DFT results

Formula & Symmetry & Case & Method & Remark & CBM effective mass [m_0] & experimental value \\
\hline
ordered In₀.₅Al₀.₅P & #156 & at the lattice parameters of InAlAs₂ & SCAN & - & 0.12 & - \\
Ba₂SnTe₃ & #15 & at p = 4.5 GPa & DFT-r2SCAN & doubtful & 0.49 & - \\
SrSnO3 & Imma & +3.6% uniaxial strain along [010], other dimensions held & PBEsol+D3(BJ) & - & 0.35 & - \\
Li3PSe4 & Pmn21 & -1.6% biaxial strain in the (010) plane & DFT-HSE06 & doubtful & 0.63 & - \\
MgK₂SiTeSe₃ & #8 & at the lattice parameters of MgTl₂SiTeSe₃ & DFT-r2SCAN & - & 0.53 & - \\
Pb₃Be₃S₂Se₄ & #8 & uniaxial strain ε = -0.75% along [010] & PBEsol+D3(BJ) & - & 0.59 & - \\
CsCuF₆ & #148 & - & r2SCAN+rVV10+SOC & doubtful & 3.30 & - \\
Hf4PdPtNi2Si4 & Pm & - & AM05 & - & 0.81 & - \\
ordered Cs₀.₅K₀.₅ZnSb & #164 & - & PBEsol+D3 & doubtful & 0.06 & - \\
MgLaLuO₄ & #39 & at p = 6 GPa & SCAN & - & 1.15 & - \\
As₂Se₃ (diarsenic triselenide) & #12 & - & MS-B86bl & - & 0.15 & As2Se3 (phase not stated): electron mass 0.36 m_e \\
PbZn₄Se₂Te₃ & #119 & - & DFT-r2SCAN & - & 0.38 & - \\
ordered SrZr₀.₇₅Ti₀.₂₅O₃ & #123 & at p = 2 GPa & DFT-PBEsol & - & 0.68 & - \\
ZnBe₄S₂Se₃ & #119 & - & DFT-PBEsol & doubtful & 0.38 & - \\
CdP2 & Pna21 & +2% biaxial strain in the (100) plane & GLLB-SC & - & 0.59 & - \\
Rb2CaMn2Te4 & C2/m & - & DFT-PBEsol & - & 3.49 & - \\
ordered Sc₂S₀.₅Se₀.₅Te₂ & #8 & - & optB88-vdW & doubtful & 0.62 & - \\
NaAg₃HfTe₄ & #215 & - & GLLB-SC & - & 0.35 & - \\
SrZnYTaO6 & F-43m & - & PBEsol+U & - & 0.73 & - \\
BaSr₂ZnTe₄ & #10 & - & DFT-PBEsol & - & 0.10 & - \\
ordered Zn₀.₈Hg₀.₂Se₀.₂Te₀.₈ & #1 & - & MGGAC & - & 0.15 & - \\
BaPbHf₂O₆ & #25 & [001], [010] shear strain component = +4.5% & DFT-PBEsol & - & 0.95 & - \\
CaGeCl₄ & #12 & at the lattice parameters of CaSnCl₄ & r2SCAN+rVV10 & doubtful & 0.83 & - \\
La₄PtO₈ & #65 & - & DFT-HSE06 & - & 0.52 & - \\